Simulation summary

PBE predicts that monoclinic Mo2W2Nb(100) surface in C2/m (t_film = 13.1 Å) has a work function of 4.33 eV.

PBEsol predicts that a F_N center (next to 6 Nb) in hexagonal NbTaN2 in P-6m2 (dopant: F, 25%) has a density of states within about 0.4 eV of the Fermi level of 0.352 states/eV per atom.

MACE-MPA-0 (machine-learned potential) gives a V_N (q = 0) center in rhombohedral In2NP in R3m (28 atoms per supercell, pure elements as reference) a defect formation energy of 0.31 eV.

PBEsol gives monoclinic Fe4Cr3(100) surface in C2/m (t_film = 12.4 Å) (remark: doubtful) a surface energy of 3.69 J/m2.

BLYP gives the (0001) surface of beta-Ge3N4 in P63/m (6.2 Å film) an ionization energy of 6.05 eV.

PBE predicts that Ga substituting for Pb in PbSnSTe in R3m (25% Ga) (remark: doubtful) has a net spin moment of the cell of 0.498 μB and a largest spin moment on one atom of 0.087 μB.

PBE gives a V_N (q = 0) center in tetragonal B2NAs in P-4m2 (32 atoms per supercell, pure elements as reference) a defect formation energy of 3.23 eV.

LAK gives monoclinic Al2ScGaN4 in Pm (remark: doubtful: it includes the strain energy of another functional's geometry) an energy of mixing from GaAl3N4 and GaSc3N4 in the Pm structure of 65.54 meV/atom.

LDA gives a neutral Al interstitial in Co2AlPb2 in P-3m1 (30-atom cell) a largest shift of a host atom of 1.548 Å.

B3LYP predicts that a Sn_Al center in cubic AlAgCs2Cl6 in Fm-3m (1 of 4 replaced) has a theoretical widest gap near the Fermi level of 2.337 eV, a theoretical gap between filled and empty levels of 0.939 eV, a net spin moment of the cell of 1 μB and a largest spin moment on one atom of 0.223 μB.

PBE predicts that beta-Ga2O3 in C2/m has an energy of formation of -1.84 eV/atom. As measured, Ga2O3 (C2/m) has a formation enthalpy of -1089.1 kJ/mol (monoclinic, 298 K).

PBE predicts that tetragonal Al4PAs2Sb in P-42m has a transverse speed of sound in a polycrystal of 3.288 km/s and an elastic Debye temperature of 375.0 K.

HSE06@PBE gives the (010) surface of GaAlSb2 in Cm (4.4 Å film) an ionization energy of 5.30 eV.

r2SCAN gives a S_Se (q = 0) center (site 1 of 3) in hexagonal Nb2SSe3 in P-6m2 (supercell size: 36 atoms) (remark: doubtful) a density of states within about 0.4 eV of the Fermi level of 0.692 states/eV per atom.

PBE+D3(BJ) gives As substituting for Se (site 1 of 3) in NbMoSSe3 in P3m1 (1 in 12) (remark: doubtful) a density of states within about 0.4 eV of the Fermi level of 0.542 states/eV per atom.

r2SCAN gives a H_i (q = 0) center in trigonal GeSi11 in P3m1 (supercell size: 48 atoms) (remark: doubtful: the moment doesn't fit the electron count, so bands are partly filled on this k-mesh) a net spin moment of the cell of 0.556 μB and a largest spin moment on one atom of 0.071 μB.

HSE06@PBE gives orthorhombic SnSiO4(010) surface in Cmmm (t_film = 13.0 Å) an electron affinity of 5.54 eV.

PBE gives Sn substituting for Ga (site 5 of 8) in Ga8PAs7 in Pm (6.25% Sn) a lattice constant a of 7.062 Å, a lattice constant b of 4.095 Å, a lattice constant c of 13.46 Å, a mean distance from the doped site to its 4 nearest neighbours of 2.630 Å and a change in volume per atom of 2.680 %.

PBE predicts that a two-dimensional structure of Bi6Te6Se2S (remark: doubtful: the cell and its end members may not have kept one structure) has an energy of mixing from Bi2Te2Se and Bi2Te2S as such sheets of 2.211 meV/atom.

PBE predicts that rutile GeO2 in P42/mnm has an energy of formation of -1.60 eV/atom. As measured, it has a formation enthalpy of -580 kJ/mol (tetragonal, 298 K).

PBE predicts that the (001) surface of WGe in P213 (5.0 Å film) has a mean distance to the nearest neighbour of 2.534 Å, a distance between the film's outermost nuclei of 3.297 Å and a shortest distance between two atoms of 2.482 Å.

PET-OMAD-S (machine-learned potential) gives tetragonal Hf2CN in P4/mmm a volume of 11.8 Å³/atom.

PBE predicts that Si2Se3S in C2 has a mean electron mass of 0.57 m_e.

PBEsol gives orthorhombic NbTa2Si6(001) surface in C222 (t_film = 19.7 Å) a work function of 4.24 eV.

LDA gives monoclinic ScBi2SbSe2Te4 in Pm a hole mass (harmonic mean over directions) of 0.171 m_e.

PBE predicts that a two-dimensional structure of CrTa3Te4Se4 (remark: not the ground state) has a work function of 4.63 eV.

SCAN predicts that a V_In (q = 0) center (site 3 of 3) in trigonal AlIn3N4 in P3m1 (supercell size: 32 atoms) has a net spin moment of the cell of 3 μB and a largest spin moment on one atom of 0.570 μB.

PBEsol predicts that a Co_Mn center in hexagonal MnB2 in P6/mmm (1 of 8 replaced) has a lattice constant a of 2.987 Å, a lattice constant c of 2.866 Å, a mean distance from the doped site to its 12 nearest neighbours of 2.235 Å and a change in volume per atom of -0.538 %.

r2SCAN predicts that cubic CaLiH3 in Pm-3m has a volume of 9.4 Å³/atom.

SevenNet-0 (machine-learned potential) gives the (001) surface of FeTi2S4 in C2/m (5.1 Å film) a surface energy of 1.33 J/m2.

PBE gives tetragonal Zn4CdSe5(100) surface in I-4m2 (t_film = 6.1 Å) an ionization energy of 5.57 eV.

HSE06 predicts that triclinic VNbTi2O8 in P1 has a theoretical widest gap near the Fermi level of 2.078 eV, a theoretical gap between filled and empty levels of 0.810 eV and a largest spin moment on one atom of 1.345 μB.